DFT results

- hexagonal iron niobium sulfide (FeNbS₄) (P6̄m2, no. 187): PBE+D3(BJ) volume 17.1 Å³ per atom
- TiMo3S4Se4 (Pmm2), +1% biaxial strain in the (010) plane: GFN1-xTB (tight binding) (remark: doubtful: it relaxed to a cell whose proportions differ from the given one's by over 8%) volume 19.1 Å³ per atom
- hexagonal ordered W₀.₅Mo₀.₅SSe (P6̄m2, no. 187), +3% biaxial strain parallel to (0001), zero out-of-plane strain: DFT-LDA energy relative to the unstrained cell 25.70 meV/atom, mean in-plane stress, positive in tension 7.431 GPa
- Bi2Se2Te, sheet, +1% biaxial strain in its plane: HSE06@PBE electron affinity 4.79 eV
- rhombohedral ordered In₀.₁₂₅Ga₀.₅Al₀.₃₇₅Sb (R3m, no. 160), under biaxial strain of +2.4% in the (101̄0) plane: PET-MAD-S 1.6 (machine-learned potential) volume 30.9 Å³ per atom
- cubic titanium oxide (TiO₂) (Fm3̄m, no. 225), lattice fixed to that of ZrO₂: PET-OMat-S (machine-learned potential) (remark: without LO-TO splitting) highest zone-center phonon frequency 418 cm⁻¹ [experiment: unstrained TiO2 (rutile, P42/mnm): highest zone-centre phonon 826 cm⁻¹ (single crystal, B2g mode)]
- MoSeTe, sheet: DFT (PBE) (remark: doubtful) density of states within about 0.2 eV of the Fermi level 0.208 states/eV per atom
- ScSbTe₃, free-standing 2D crystal: DFT (PBE) hole mass (harmonic mean over directions) 0.574 m_e